Simulation summary

DFT-PBE gives a 2D slab of ordered MoS1.5Se0.5 (remark: doubtful) an electron affinity χ of 3.97 eV.